DFT results

Interstitial N in Nb in Im-3m (under 1 bar of N2, if no compound forms) was studied in RPBE on rescaled r²SCAN geometries (remark: the same calculation in r2SCAN missed its lab check on heats of solution; beyond the dilute limit, so only a formal value), where its log10 of the solubility in N atoms per host atom (100 °C) equals 24.3, its log10 of the solubility in N atoms per host atom (400 °C) equals 11.7 and its log10 of the solubility in N atoms per host atom (800 °C) equals 5.9.